According to PET-MAD-S 1.6+D3(BJ) (machine-learned potential), CaMgRb2F6 [Fm-3m] (remark: doubtful: the cell and its end members may not have kept one structure) has an energy of mixing ΔE$_{mix}$ (reference states: MgRbF$_{3}$ and CaRbF$_{3}$, both in space group Pm$\bar{3}$m) of -11.46 meV/atom.